formula  symmetry  case  method  remark  result  measured
HfTe  Pnma  -  DFT (PBEsol)  -  N(E) within ~0.4 eV of E_F 0.391 states/eV per atom; frequency of the highest optical mode at Γ in the computed cell 180.7 cm⁻¹  -
RbTaOI₃Br  P1  -  r2SCAN+D3(BJ)  -  E_form -1.7 eV/atom  -
AgZn₃InSe₅  P1  on the lattice of AgZn3InS5  DFT (PBEsol)  doubtful: a control may not isolate what it is meant to, or may not be quite as described  ε_∞ (isotropic average) 8.235  -
ordered Ga₂SeTe₀.₅S₁.₅  P1  -  DFT (r2SCAN)  -  E_form -0.7 eV/atom  -
hexagonal Pd₂Ge  P6̄2m  -  DFT (PBEsol)  -  ρ(300 K) 17 μΩ·cm  -
MgSe  P42/mnm  +0.8% biaxial strain in the (100) plane  G0W0+BSE  -  refractive index at λ = 589 nm from the Bethe–Salpeter equation 2.193  unstrained MgSe (rock salt, Fm-3m): refractive index = 2.44 (at 589 nm)
V₃Zn  Pm3̄n  -  WC  -  N(E) within ~0.2 eV of E_F 1.849 states/eV per atom  -
ordered Mg₀.₅Cd₀.₅Te  I4̄2d  -  DFT (PBEsol)  -  average volume per atom 34 Å³/atom  -
Mg₆InSn  P4/mmm  -  hybrid DFT (HSE06)  -  lowest Γ-point phonon frequency excluding acoustic modes (imaginary reported as negative) 68.76 cm⁻¹  -
BaZnO2  Cmcm  +1% biaxial strain in the (010) plane  DFT (r2SCAN)  -  lattice parameter a 3.514 Å; b-axis lattice constant 11.91 Å; c 6.013 Å; ρ_calc 6.196 g cm⁻³; mean nearest-neighbour distance 2.182 Å; distance from oxygen to the closest atom in its first coordination shell 1.974 Å  -
BaRu₂P₂  Fmmm  -  MS-B86bl  -  average volume per atom 20 Å³/atom  -
Ni₃SnN  Pm3̄m  +3% biaxial strain in the (111) plane  DFT (PBEsol)  -  N(E) within ~0.2 eV of E_F 0.740 states/eV per atom; E_strain 11.70 meV/atom; average in-plane stress (σ_xx + σ_yy)/2 (tensile > 0) 5.368 GPa  -